First-principles data

Formula, Symmetry, Functional, Result
cesium potassium osmium oxide Cs3KOs2O8, P-3m1, r²SCAN, ⟨q_Bader⟩(Cs) 0.88 e; ⟨q_Bader⟩(K) 0.88 e; ⟨q_Bader⟩(Os) 2.29 e; ⟨q_Bader⟩(O) -1.01 e
K2Cd3Ge2S8, C2, r2SCAN+rVV10, ⟨q_Bader⟩(K) 0.82 e; ⟨q_Bader⟩(Cd) 0.93 e; ⟨q_Bader⟩(Ge) 1.45 e; ⟨q_Bader⟩(S) -0.92 e
NaLa2(CO3)3F, P-6m2, r²SCAN, ⟨q_Bader⟩(Na) 0.90 e; ⟨q_Bader⟩(La) 2.31 e; ⟨q_Bader⟩(C) 2.37 e; ⟨q_Bader⟩(O) -1.31 e; ⟨q_Bader⟩(F) -0.81 e
MnSbPoO6, Cc, r2SCAN+U, ⟨q_Bader⟩(Mn) 1.86 e; ⟨q_Bader⟩(Sb) 3.06 e; ⟨q_Bader⟩(Po) 2.54 e; ⟨q_Bader⟩(O) -1.24 e
thallium silver barium fluoride TlAgBaF6, P312, r²SCAN, ⟨q_Bader⟩(Tl) 1.93 e; ⟨q_Bader⟩(Ag) 0.78 e; ⟨q_Bader⟩(Ba) 1.76 e; ⟨q_Bader⟩(F) -0.75 e
Mg3Au2, P-3m1, r²SCAN, ⟨q_Bader⟩(Mg) 1.55 e; ⟨q_Bader⟩(Au) -2.33 e
bismuth manganese niobium oxide BiMnNbO5, P-1, r2SCAN+U, ⟨q_Bader⟩(Bi) 1.92 e; ⟨q_Bader⟩(Mn) 1.59 e; ⟨q_Bader⟩(Nb) 2.69 e; ⟨q_Bader⟩(O) -1.24 e
HfW2O8, P213, r²SCAN, ⟨q_Bader⟩(Hf) 2.83 e; ⟨q_Bader⟩(W) 3.03 e; ⟨q_Bader⟩(O) -1.11 e
yttrium gold selenide Y2AuSe, Cmcm, r²SCAN, ⟨q_Bader⟩(Y) 1.75 e; ⟨q_Bader⟩(Au) -1.90 e; ⟨q_Bader⟩(Se) -1.60 e
V2P2O7, C2/m, r2SCAN+U, ⟨q_Bader⟩(V) 1.60 e; ⟨q_Bader⟩(P) 3.91 e; ⟨q_Bader⟩(O) -1.57 e
MnIrPd6, Fm-3m, r²SCAN, ⟨q_Bader⟩(Mn) 1.01 e; ⟨q_Bader⟩(Ir) -0.14 e; ⟨q_Bader⟩(Pd) -0.14 e
TlInF4, C2/c, r²SCAN, ⟨q_Bader⟩(Tl) 0.89 e; ⟨q_Bader⟩(In) 2.21 e; ⟨q_Bader⟩(F) -0.77 e
magnesium molybdenum oxide Mg2MoO4, P4_122, r2SCAN+U, ⟨q_Bader⟩(Mg) 1.75 e; ⟨q_Bader⟩(Mo) 2.32 e; ⟨q_Bader⟩(O) -1.46 e
AgAsBr4, C2/c, r2SCAN+rVV10, ⟨q_Bader⟩(Ag) 0.54 e; ⟨q_Bader⟩(As) 1.04 e; ⟨q_Bader⟩(Br) -0.39 e
magnesium gallium vanadium nitride Mg2GaVN4, Pmn2_1, r²SCAN, ⟨q_Bader⟩(Mg) 1.70 e; ⟨q_Bader⟩(Ga) 1.65 e; ⟨q_Bader⟩(V) 2.00 e; ⟨q_Bader⟩(N) -1.76 e
C15H10ClFO, P-1, r2SCAN+rVV10, ⟨q_Bader⟩(C) 0.09 e; ⟨q_Bader⟩(H) 0.09 e; ⟨q_Bader⟩(O) -1.19 e; ⟨q_Bader⟩(Cl) -0.24 e; ⟨q_Bader⟩(F) -0.69 e
yttrium platinum copper germanide Y2PtCu3Ge4, P-4m2, r²SCAN, ⟨q_Bader⟩(Y) 1.75 e; ⟨q_Bader⟩(Pt) -1.19 e; ⟨q_Bader⟩(Cu) -0.30 e; ⟨q_Bader⟩(Ge) -0.35 e
Sr2BeSi2O7, P-42_1m, r²SCAN, ⟨q_Bader⟩(Sr) 1.65 e; ⟨q_Bader⟩(Be) 1.77 e; ⟨q_Bader⟩(Si) 3.30 e; ⟨q_Bader⟩(O) -1.67 e
CsPaAt6, R-3m, r2SCAN+rVV10, ⟨q_Bader⟩(Cs) 0.84 e; ⟨q_Bader⟩(Pa) 1.97 e; ⟨q_Bader⟩(At) -0.47 e
intermetallic MnCu5, C2/m, r²SCAN, ⟨q_Bader⟩(Mn) 0.67 e; ⟨q_Bader⟩(Cu) -0.13 e
intermetallic HfTiNb, C2/m, r²SCAN, ⟨q_Bader⟩(Hf) 0.32 e; ⟨q_Bader⟩(Ti) 0.42 e; ⟨q_Bader⟩(Nb) -0.73 e
intermetallic Ba2MgPt4Zn3, P-4m2, r²SCAN, ⟨q_Bader⟩(Ba) 1.30 e; ⟨q_Bader⟩(Mg) 1.53 e; ⟨q_Bader⟩(Pt) -1.26 e; ⟨q_Bader⟩(Zn) 0.31 e
Ba2GaGeAs, Pmmn, r2SCAN+rVV10, ⟨q_Bader⟩(Ba) 1.29 e; ⟨q_Bader⟩(Ga) 0.01 e; ⟨q_Bader⟩(Ge) -1.10 e; ⟨q_Bader⟩(As) -1.49 e
ordered Sc5Ge1.5Si1.5, P-62m, r²SCAN, ⟨q_Bader⟩(Sc) 1.38 e; ⟨q_Bader⟩(Ge) -2.18 e; ⟨q_Bader⟩(Si) -2.26 e
intermetallic LaTiPt2Cu, I-4m2, r²SCAN, ⟨q_Bader⟩(La) 1.59 e; ⟨q_Bader⟩(Ti) 1.49 e; ⟨q_Bader⟩(Pt) -1.48 e; ⟨q_Bader⟩(Cu) -0.13 e
bismuth phosphide BiP, C2/m, r2SCAN+rVV10, ⟨q_Bader⟩(Bi) 0.26 e; ⟨q_Bader⟩(P) -0.26 e
Sm2(SeO3)3, P-1, r²SCAN, ⟨q_Bader⟩(Sm) 2.32 e; ⟨q_Bader⟩(Se) 2.07 e; ⟨q_Bader⟩(O) -1.20 e
intermetallic LaPd2, Cmcm, r²SCAN, ⟨q_Bader⟩(La) 1.50 e; ⟨q_Bader⟩(Pd) -0.75 e
intermetallic TbRhIn, P-62m, r²SCAN, ⟨q_Bader⟩(Tb) 1.52 e; ⟨q_Bader⟩(Rh) -1.46 e; ⟨q_Bader⟩(In) -0.06 e
SrPoO3·H2O, P2_1/c, r2SCAN+rVV10, ⟨q_Bader⟩(Sr) 1.66 e; ⟨q_Bader⟩(Po) 2.24 e; ⟨q_Bader⟩(O) -1.29 e; ⟨q_Bader⟩(H) 0.63 e
lanthanum scandium germanide LaScGe2, Pnma, r²SCAN, ⟨q_Bader⟩(La) 1.40 e; ⟨q_Bader⟩(Sc) 1.31 e; ⟨q_Bader⟩(Ge) -1.36 e
Sr4O3F2, C2/m, r²SCAN, ⟨q_Bader⟩(Sr) 1.58 e; ⟨q_Bader⟩(O) -1.52 e; ⟨q_Bader⟩(F) -0.87 e